We ran HSE on Cs2NiF5 (P4/mmm) and found that its magnetic moment per atom is 0.00 Bohr magnetons per atom.
When BaO3Sr3 (#44) (-1% isotropic strain within the (001) plane) is calculated with BEEF-vdW, the reciprocal of the direction-averaged inverse hole effective mass is 0.568 mₑ.
When IrCo3Al4 (P4/mmm) is calculated with PET-OMat-S (machine-learned potential), the K_0 is 186 GPa.
When C4H10Se (#4) (at 1 gigapascals) is calculated with rVV10 (remark: doubtful), the lattice constant b is 4.860 angstrom and the ΔV/V_0 is -7.355 %.
When MoS3Sr (#221) (at 6 gigapascals) is calculated with HSE03, the V/N is 20.1 A^3/atom.
We ran r²SCAN on Mg3Pb3Se5Te (#156) (same cell size and shape as Mg3Cd3Se5Te) and found that its nearest-neighbor distance averaged over all atoms is 2.624 angstrom and its mean bond length between the Pb site and its 4 nearest neighbours is 2.869 angstrom.
We ran SevenNet-0+D3(BJ) (machine-learned potential) on Ca2Cl3Cs2FH2 (#63) and found that its G_Hill is 16.01 GPa, its Young's modulus E in the Hill approximation is 40.56 GPa, its highest Γ-point phonon frequency of the simulation cell is 1311 1/cm, its total energy with respect to the Fmmm-ordered phase is -3.381 meV/atom, its polycrystalline Poisson's ratio ν (Hill average) is 0.266 and its longitudinal acoustic velocity (polycrystalline average) is 4.032 km/s.
When LaRu2In2B (P4/mmm) is calculated with PET-OMat-S (machine-learned potential), the lowest optical phonon frequency at Γ (imaginary shown as negative) is 66.74 1/cm.
We ran r2SCAN+rVV10 on ordered Tl2S0.5Se0.5 (#12) and found that its a-axis lattice constant is 13.64 angstrom, its lattice constant b is 4.319 angstrom, its lattice parameter c is 7.474 angstrom, its density ρ is 8.364 g/cc, its nearest-neighbor distance averaged over all atoms is 2.937 angstrom and its conventional unit-cell parameter β is 123.1 deg.
We ran LDA on YPt2Pb (P63/mmc) and found that its DOS within ~0.2 eV of E_F is 0.520 states/eV per atom.
When SeTeZr (#156) (-2.4% isotropic strain within the (0001) plane) is calculated with optB88-vdW, the DOS within ~0.2 eV of E_F is 0.260 states/eV per atom.
We ran HSE06+D3(BJ) on Se4Sn3Te2 (#187) and found that its calculated band gap is 0.00 eV.
We ran HSE on CaLa3Pt2Si2 (#8) (remark: doubtful: it includes the strain energy of another functional's geometry) and found that its ΔH_f is -0.97 eV per atom.
We ran HSE on AuBi3O6 (#10) and found that its calculated E_g^dir is 2.375 eV.
We ran r²SCAN on InB6Sb7 (R3) and found that its m_e* is 0.32 mₑ.
When Al3Mn2Pd (#123) ((100)-layered antiferromagnetic order) is calculated with GGA-PBEsol, the magnetic moment per atom is 0.00 Bohr magnetons per atom.